Calculated properties

| Crystal | Space group | Case | Functional | Density of states within about 0.4 eV of the Fermi energy [states/eV per atom] | Maximum site-projected spin moment [μB] | Energy relative to the FM-initialized state [meV per Fe atom] |
|---|---|---|---|---|---|---|
| FePtPd2 | P3m1 | spins tetrahedral | optB86b-vdW | 1.213 | 2.837 | 205.6 |